We ran r²SCAN+rVV10 on Ba2Mg2TiN4 (P42/mcm) and found that its volume is 17 Å³/atom. When SbPS4 (I41) is calculated with PBE, the crystallographic density Dx is 2.41 g/cm3, the decomposition energy ΔEd (compound minus competing phases) is 95 meV per atom and the crystal binding energy relative to isolated atoms is 3.25 eV atom⁻¹. When F6 Ni1 Pd1 (No. 148) is calculated with r²SCAN, the net magnetic moment μ is 0.2 Bohr magnetons per atom. Experiment gives F6 Ni1 Pd1 (R-3) a saturation moment per atom of 0.177 μB (LiSbF6 type, 4.2 K, magnetization vs 1/H). We ran r²SCAN on In1 Ni2 Y1 (No. 51) and found that its net magnetic moment μ is 0.0 Bohr magnetons per atom. When Al1 Mg1 Sc2 (No. 225) is calculated with r²SCAN, the crystallographic density Dx is 2.83 g/cm3, the decomposition energy ΔEd (compound minus competing phases) is -20 meV per atom, the crystal binding energy relative to isolated atoms is 3.64 eV atom⁻¹ and the total density of states (TDOS) at EF is 0.60 per eV per atom. When Fe12 Th1 (No. 65) is calculated with r²SCAN, the net magnetic moment μ is 2.3 Bohr magnetons per atom. We ran r²SCAN on AuCrSe2 (P63/mmc) and found that its formation energy from the elements is -0.6 eV atom⁻¹. When CuCr2O4 (I41/amd) is calculated with r²SCAN, the energy change from FM to the most stable non-FM ordering is -1 meV per magnetic atom. When Co1 H2 O2 (No. 12) (double counting: following, kelvin: 600) is calculated with PBEsol+DMFT at 600 K, the minimum of the magnetic-ion character at the VBM and at the CBM (DMFT, 0 if gapless or if the gap is set by a wide band) is 0.0 % and the average long-lived magnetic moment of the Co atoms from DMFT is 2.9 μ_B. When Li2SnCl6 (P-31c) is calculated with r²SCAN, the volume is 22 Å³/atom. When O5 S1 Te1 (No. 4) is calculated with r²SCAN+rVV10, the net magnetic moment μ is 0.0 Bohr magnetons per atom. When Au1 C3 Fe1 N3 (No. 2) is calculated with r²SCAN, the volume is 16 Å³/atom. When Br5 Cs3 Cu2 (No. 11) is calculated with HSE06, the theoretical E_gap is 3.6 eV. We ran r²SCAN+rVV10 on Ba1 Bi1 Li1 (No. 189) and found that its crystallographic density Dx is 5.85 g/cm3, its decomposition energy ΔEd (compound minus competing phases) is 53 meV per atom and its crystal binding energy relative to isolated atoms is 3.11 eV atom⁻¹. When B1 F2 N2 P1 (No. 113) is calculated with optB86b-vdW, the net magnetic moment μ is 0.0 Bohr magnetons per atom. We ran r²SCAN+rVV10 on C1 N2 Ni1 (No. 194) and found that its theoretical E_gap is 1.7 eV.